DFT results

Fe₃SiTe₂ (space group P6₃/mmc, #194)
functional: r2SCAN+rVV10
bulk modulus B: 55 GPa

HfZrAg (space group P4/nmm, #129)
functional: PET-MAD-S 1.6 (machine-learned potential)
bulk modulus B: 101 GPa

Pd₁₂AuGe₃ (space group P4/mmm, #123)
functional: PET-OMat-S (machine-learned potential)
bulk modulus B: 153 GPa

Ag₂Co₅Cu (space group Cmmm, #65)
functional: PET-OMat-S (machine-learned potential)
bulk modulus B: 153 GPa

Mn4CuC2As (space group P-6m2), on the lattice of Mn4AuC2As
functional: PET-OMat-S (machine-learned potential)
bulk modulus B: 124 GPa

Cd3Zn4Te7 (space group Cm)
functional: Stillinger-Weber (force field)
bulk modulus B: 48 GPa

CoCu₂AuIn₂ (space group P-4m2, #115)
functional: MACE-MPA-0 (machine-learned potential)
bulk modulus B: 90 GPa

Ta₄InC₂As (space group P-6m2, #187)
functional: HSE06
bulk modulus B: 207 GPa